When NbV5IrAu (Pmm2) is calculated with LDA (remark: doubtful: it includes the strain energy of another functional's geometry), the formation energy referenced to the Pm-3 phases of V6IrAu and Nb6IrAu is 38.09 meV atom⁻¹.